Calculated properties

Crystal & Space group & System & Method & Remark & Result \\
\hline
iridium(IV) oxide & P42/mnm, no. 136 & interstitial P, under 1 bar of P2, if no compound forms & RPBE on rescaled r2SCAN geometries & not checked against measurements & log10 of the phosphorus solubility (atoms per host atom) at 100 °C -24.1; log10 of the phosphorus solubility (atoms per host atom) at 400 °C -15.8; log10 of the phosphorus solubility (atoms per host atom) at 800 °C -11.8 \\
reaction Rh(C2H4)2(acac)* → Rh(CH3C(O)CHC(CH2)O)(C2H4)2* + H* on Rh(111) precovered with 5.7 NH per nm² & - & 1.57 nm² cell, acac: acetylacetonate & rev-vdW-DF2 & this method missed its lab check on clean surfaces' barriers; the barrier may be far too high, as the path may not begin at the reactant's lowest pose; any barrier to entering the layer is left out & transition-state energy relative to the gas-phase reactant 0.01 eV \\
A-type lanthanum sesquioxide & - & Sb at the La position, charge -1, spin 1/2, about Cs symmetry, nucleus: La with 7 O at 2.36 to 2.79 Å, 3.48 Å from the atom with the most spin, mean of 2 alike & HSE & this charge is never the stable one; the isotropic part lacks core polarization & smallest-magnitude principal value of the ¹³⁹La hyperfine tensor 1.03 MHz; middle eigenvalue of the ¹³⁹La hyperfine interaction tensor (ordered by absolute value) 2.26 MHz; largest-magnitude principal value of the HFC tensor A(¹³⁹La) 14.1 MHz \\
α-Al2O3 & R-3c & Co on Al's site, charge +1, spin 1/2, about C3 symmetry, nucleus: Al with 6 O at 1.84 to 1.98 Å, 2.8 Å from the atom with the most spin, mean of 3 alike & HSE & - & site spin magnetisation (Voronoi-cell integration) 0.001 electrons; site-projected net spin of s character (PAW sphere) 0.001 electrons; p-orbital spin population in the atom's PAW sphere 0.001 electrons \\